formula & system & theory & remark & result \\
\hline
Al(CH3)3* + RuCl4* → Al(CH3)3Cl* + RuCl3* on Ru(0001) & - & harmonic transition-state theory on rev-vdW-DF2 & this method missed its lab check on barriers; a bond is so stretched that an adsorbate may be little more than its pieces; only an estimate, as no saddle converged & lg(k$_{rev}$/s⁻¹) at 300 °C, site-normalised, unit coverages 7.6 \\
reaction (Cp)* → CHCHCHCHCH* on Ni/Si-terminated NiSi(010) (axes b < a < c) & - & harmonic transition-state theory on RPBE//rev-vdW-DF2 & the surface itself rearranges; the barrier may be too low, as DFT didn't follow the whole path & decadic logarithm of the backward rate coefficient in s⁻¹ at 300 °C 5.6 \\
elementary step MoO$_{2}$* → MoO* + O* on Si-covered Mo(321) with 16.2 preadsorbed Si atoms per nm² & in-plane cell area 1.11 nm² & harmonic transition-state theory on optB88-vdW//rev-vdW-DF2 & the same calculation in rev-vdW-DF2 missed its lab check on clean surfaces' barriers; the barrier may be far too high, as the path may not begin at the reactant's lowest pose; the saddle has no imaginary mode on a rigid slab & lg(k$_{rev}$/s⁻¹) at 300 °C, site-normalised, unit coverages -0.3 \\
the reaction Al(CH3)2ClF* + TiF3* → Ti(CH3)F3* + Al(CH3)ClF* on Al-terminated Al3Ti(110) & - & harmonic transition-state theory on r2SCAN+rVV10//rev-vdW-DF2 & the same calculation in rev-vdW-DF2 missed its lab check on barriers & lg(k$_{rev}$/s⁻¹) at 300 °C, site-normalised, unit coverages -3.8 \\
cyclo[C(CH$_{2}$CH$_{3}$)(SiI$_{3}$)CHCHCHCH]* -> cyclo[C(CH$_{2}$CH$_{3}$)(SiI$_{2}$)CHCHCHCH]* + I* on Si-terminated NiSi$_{2}$(111) & - & harmonic transition-state theory on RPBE//rev-vdW-DF2 & the barrier may be too low, as DFT didn't follow the whole path & lg(k$_{rev}$/s⁻¹) at 300 °C, site-normalised, unit coverages -2.1; log10 of the reactive sticking probability at 300 °C -19.8 \\
the reaction BHCl* → BCl* + H* on Ni(111) & - & harmonic transition-state theory on rev-vdW-DF2 & this method missed its lab check on barriers & lg(k$_{rev}$/s⁻¹) at 300 °C, site-normalised, unit coverages 9.4 \\
loss of one F atom from adsorbed AlHF to the Al/Rh-terminated RhAl(110) surface, leaving AlH* and F* & - & harmonic transition-state theory on optB88-vdW//rev-vdW-DF2 & the same calculation in rev-vdW-DF2 missed its lab check on barriers & lg(k$_{rev}$/s⁻¹) at 300 °C, site-normalised, unit coverages 11.4 \\
elementary step Al(N(CH$_{3}$)$_{2}$)2(C5H5)* → Al(N(CH$_{3}$)$_{2}$)2* + C5H5* over CoAl(110) with mixed Al/Co termination & - & harmonic transition-state theory on r2SCAN+rVV10//rev-vdW-DF2 & the same calculation in rev-vdW-DF2 missed its lab check on barriers; the energy of spin polarization is rev-vdW-DF2's; the slab's lower magnetic state isn't used & lg(k$_{rev}$/s⁻¹) at 300 °C, site-normalised, unit coverages 9.9; log10 of the reactive sticking probability at 300 °C 0.0 \\
Ti(CH$_{3}$)Cl$_{3}$* + SiH$_{3}$* → Ti(CH$_{3}$)Cl$_{2}$* + SiH$_{3}$Cl* step on the (111) surface of C54-phase TiSi$_{2}$ with Si termination & - & harmonic transition-state theory on optB88-vdW//rev-vdW-DF2 & the same calculation in rev-vdW-DF2 missed its lab check on barriers; a pose that displaces a surface atom is lower; a pose with a barely broken bond is lower & lg(k$_{rev}$/s⁻¹) at 300 °C, site-normalised, unit coverages 6.9 \\
elementary step O$_{3}$* → O$_{2}$* + O* on Cl-covered Rh(111) with 4.0 preadsorbed Cl atoms per nm² & in-plane cell area 1.01 nm² & harmonic transition-state theory on r2SCAN+rVV10//rev-vdW-DF2 & the same calculation in rev-vdW-DF2 missed its lab check on clean surfaces' barriers; a stray imaginary mode, so a lower structure may lie near; no saddle was found on the path; the slab's lower magnetic state isn't used & lg(k$_{rev}$/s⁻¹) at 300 °C, site-normalised, unit coverages -7.3; base-10 logarithm of the reaction probability per incident gas molecule at 300 °C, if not blocked by the layer 0.0 \\
reaction NbCp(CO)4* → NbCp(CO)3* + CO* on Si-terminated NbSi2(10-12) & - & harmonic transition-state theory on RPBE//rev-vdW-DF2 & the surface itself rearranges & lg(k$_{rev}$/s⁻¹) at 300 °C, site-normalised, unit coverages -3.1 \\
CCCCC* → CCCC* + C* on Co/Si-terminated CoSi(100) & - & harmonic transition-state theory on rev-vdW-DF2 & this method missed its lab check on barriers; the surface itself rearranges; the saddle has no imaginary mode on a rigid slab; the barrier may be too low, as DFT didn't follow the whole path & lg(k$_{rev}$/s⁻¹) at 300 °C, site-normalised, unit coverages 6.5 \\
the reaction SiCl3OH* → SiCl3* + OH* on Si-terminated hexagonal MoSi2(10-11) & - & harmonic transition-state theory on RPBE//rev-vdW-DF2 & - & lg(k$_{rev}$/s⁻¹) at 300 °C, site-normalised, unit coverages 4.3; log10 of the reactive sticking probability at 300 °C -15.1 \\
SiI$_{3}$CH$_{2}$CHCH$_{2}$* → SiI$_{2}$CH$_{2}$CHCH$_{2}$* + I* on the Si-terminated CoSi$_{2}$(111) surface & - & harmonic transition-state theory on RPBE//rev-vdW-DF2 & - & lg(k$_{rev}$/s⁻¹) at 300 °C, site-normalised, unit coverages -3.6; log10 of the reactive sticking probability at 300 °C -18.8 \\
the reaction Al(CH3CH(CH2)CH3)2* + TiCl4* → Al(CH3CH(CH2)CH3)2Cl* + TiCl3* on Al-terminated γ-TiAl(110) & - & harmonic transition-state theory on optB88-vdW//rev-vdW-DF2 & the same calculation in rev-vdW-DF2 missed its lab check on barriers; the program warned about an electronic state & lg(k$_{rev}$/s⁻¹) at 300 °C, site-normalised, unit coverages 11.6 \\
reaction Ru(dmbd)(CO)3* → Ru(dmbd)(CO)2* + CO* on Al-terminated RuAl(100) & dmbd: 2,3-dimethylbutadiene & harmonic transition-state theory on RPBE//rev-vdW-DF2 & - & lg(k$_{rev}$/s⁻¹) at 300 °C, site-normalised, unit coverages -6.6; log10 of the reactive sticking probability at 300 °C -16.7 \\
the reaction Mo(NH2)(CO)2* → Mo(NH)(CO)2* + H* on Mo/N-terminated β-Mo2N(001) & - & harmonic transition-state theory on RPBE//rev-vdW-DF2 & - & lg(k$_{rev}$/s⁻¹) at 300 °C, site-normalised, unit coverages -1.7 \\
the reaction Mo(CO)5* → Mo(CO)4* + CO* on Si-terminated Mo3Si(110) & - & harmonic transition-state theory on optB88-vdW//rev-vdW-DF2 & the same calculation in rev-vdW-DF2 missed its lab check on barriers; the saddle is mainly another motion than the bond's breaking & lg(k$_{rev}$/s⁻¹) at 300 °C, site-normalised, unit coverages 1.9 \\
the reaction Ir(EtCp)(cod)* → Ir(EtCp)* + cod* on Si-terminated IrSi(011) (axes b < a < c) & cod: 1,5-cyclooctadiene & harmonic transition-state theory on RPBE//rev-vdW-DF2 & the path may rise further; the barrier may be far too high, as the path may not begin at the reactant's lowest pose; only an estimate, as no saddle converged & lg(k$_{rev}$/s⁻¹) at 300 °C, site-normalised, unit coverages -7.6; log10 of the reactive sticking probability at 300 °C -16.8 \\
Al(CH$_{3}$)$_{3}$F* dissociation to Al(CH$_{3}$)$_{3}$* + F* at the (110) surface of tungsten & - & harmonic transition-state theory on rev-vdW-DF2 & this method missed its lab check on barriers; only an estimate, as no saddle converged & lg(k$_{rev}$/s⁻¹) at 300 °C, site-normalised, unit coverages 11.4 \\
Ta(NH)Cl$_{4}$* → Ta(NH)Cl$_{3}$* + Cl* on the N-terminated ε-TaN(10$\bar{1}$1) surface & - & harmonic transition-state theory on RPBE//rev-vdW-DF2 & the path may not begin at the reactant's pose & lg(k$_{rev}$/s⁻¹) at 300 °C, site-normalised, unit coverages -1.1 \\
SiHBr* → SiH* + Br* on the Si-terminated TaSi$_{2}$(10$\bar{1}$2) surface & - & harmonic transition-state theory on rev-vdW-DF2 & this method missed its lab check on barriers & lg(k$_{rev}$/s⁻¹) at 300 °C, site-normalised, unit coverages 4.5 \\
reaction Al(CH3)* → Al* + CH3* on Al/Ni-terminated NiAl(110) precovered with 12.8 Al per nm² & in-plane cell area 0.94 nm² & harmonic transition-state theory on rev-vdW-DF2 & this method missed its lab check on clean surfaces' barriers; the surface itself rearranges & lg(k$_{rev}$/s⁻¹) at 300 °C, site-normalised, unit coverages 9.5 \\
reaction H2O* + O* → 2 OH* on Sc/Si-terminated ScSi(010) (axes c < a < b) & - & harmonic transition-state theory on optB88-vdW//rev-vdW-DF2 & the same calculation in rev-vdW-DF2 missed its lab check on barriers & lg(k$_{rev}$/s⁻¹) at 300 °C, site-normalised, unit coverages 3.1 \\
the reaction SiI2(CH3)2* → SiI(CH3)2* + I* on Cu(111) & - & harmonic transition-state theory on RPBE//rev-vdW-DF2 & an adsorbate has partly split & lg(k$_{rev}$/s⁻¹) at 300 °C, site-normalised, unit coverages -1.2 \\
reaction Al(acac)(CH3)2* → Al(acac)(CH3)* + CH3* on Al/Ir-terminated IrAl(110) & acac: acetylacetonate & harmonic transition-state theory on r2SCAN+rVV10//rev-vdW-DF2 & the same calculation in rev-vdW-DF2 missed its lab check on barriers & lg(k$_{rev}$/s⁻¹) at 300 °C, site-normalised, unit coverages 5.8; log10 of the reactive sticking probability at 300 °C 0.0 \\
reaction H2* → 2 H* on Al-terminated θ-CuAl2(001) precovered with 15.7 Al per nm² & in-plane cell area 1.46 nm² & harmonic transition-state theory on rev-vdW-DF2 & this method missed its lab check on clean surfaces' barriers; the surface itself rearranges & lg(k$_{rev}$/s⁻¹) at 300 °C, site-normalised, unit coverages 6.0; log10 of the reactive sticking probability at 300 °C -6.9 \\
Si$_{3}$H$_{8}$* -> SiH$_{3}$SiH$_{2}$SiH$_{2}$* + H* on RhSi(011) with the MnP structure, Si-terminated, in the b < a < c setting & - & harmonic transition-state theory on RPBE//rev-vdW-DF2 & it probably has a faster way to split; no saddle, as the path falls straight to the products & lg(k$_{rev}$/s⁻¹) at 300 °C, site-normalised, unit coverages 3.5; log10 of the reactive sticking probability at 300 °C -8.2 \\
SiH$_{3}$SiHSiH$_{3}$* dissociation to SiH$_{3}$SiH* and SiH$_{3}$* on the Si termination of ZrSi$_{2}$(021) (c < a < b setting) & - & harmonic transition-state theory on RPBE//rev-vdW-DF2 & a bond is so stretched that an adsorbate may be little more than its pieces; an earlier saddle may be higher & lg(k$_{rev}$/s⁻¹) at 300 °C, site-normalised, unit coverages 4.1 \\
reaction Ir(MeCp)(chd)* + O* → Ir(cyclo[C(CH2)CHCHCHCH])(chd)* + OH* on Ir(211) & chd: 1,3-cyclohexadiene & harmonic transition-state theory on r2SCAN+rVV10//rev-vdW-DF2 & the same calculation in rev-vdW-DF2 missed its lab check on barriers; a pose with a barely broken bond is lower & lg(k$_{rev}$/s⁻¹) at 300 °C, site-normalised, unit coverages -15.5 \\
reaction Ru(Me-amd)2(CO)2* → Ru(Me-amd)(CO)2* + Me-amd* on Ru/Si-terminated CsCl-type RuSi(110) & Me-amd: N,N'-dimethylacetamidinate & harmonic transition-state theory on RPBE//rev-vdW-DF2 & DFT didn't follow the whole path & lg(k$_{rev}$/s⁻¹) at 300 °C, site-normalised, unit coverages -10.1; log10 of the reactive sticking probability at 300 °C -25.2 \\
cleavage of SiF$_{2}$N(CH$_{3}$)$_{2}$* into N(CH$_{3}$)$_{2}$* and SiF$_{2}$* on δ-Ni$_{2}$Si(100) terminated by Ni (axis convention b < a < c) & - & harmonic transition-state theory on r2SCAN+rVV10//rev-vdW-DF2 & the same calculation in rev-vdW-DF2 missed its lab check on barriers; a lower minimum than the products' lies just after the saddle & lg(k$_{rev}$/s⁻¹) at 300 °C, site-normalised, unit coverages 7.2 \\